Task: estimate the LDA result for LiMgLa₂Ru₂Si₄ (C222, orthorhombic) (under biaxial strain of +3% in the (001) plane).
Answer: DOS within ~0.2 eV of E_F 0.799 states/eV per atom

Task: estimate the SCAN+rVV10 result for LaScP2 (R-3m).
Answer: DOS within ~0.2 eV of E_F 0.090 states/eV per atom

Task: estimate the SCAN result for YRu (Pm3̄m, cubic).
Answer: DOS within ~0.2 eV of E_F 0.699 states/eV per atom and average Fermi velocity 6.770 10⁵ m/s

Q: What does optB86b-vdW give for CdSnSTe (I4̄m2, tetragonal)?
A: The DOS within ~0.2 eV of E_F is 0.210 states/eV per atom.

Task: estimate the HSE06 result for Al₂V₃Mo₂ (R3̄m, rhombohedral).
Answer: DOS within ~0.2 eV of E_F 0.499 states/eV per atom

Q: What does LDA give for MnCo2Ge (Fm-3m) (+1.6% biaxial strain in the (001) plane)?
A: The DOS within ~0.2 eV of E_F is 0.369 states/eV per atom, the average Fermi velocity is 4.504 10⁵ m/s, the spin polarization around the Fermi energy is 78.53 % and the largest local magnetic moment (spin contribution) is 2.914 Bohr magnetons.
In the lab, unstrained MnCo2Ge (L21, Fm-3m) shows an ordered moment of 3.6 μB (for Mn).

Task: estimate the PBEsol result for USn (Pm3̄m, cubic).
Answer: DOS within ~0.2 eV of E_F 2.668 states/eV per atom, average Fermi velocity 1.480 10⁵ m/s, spin polarization around the Fermi energy 69.58 % and largest local magnetic moment (spin contribution) 2.492 Bohr magnetons

Q: What does HSEsol+SOC give for HfPd2In (P4/mmm) (+1.6% biaxial strain in the (001) plane)?
A: The DOS within ~0.2 eV of E_F is 0.369 states/eV per atom, the average Fermi velocity is 5.103 10⁵ m/s, the E(ε) − E(0) is 6.001 meV atom⁻¹ and the mean in-plane stress (negative in compression) is 3.391 GPa.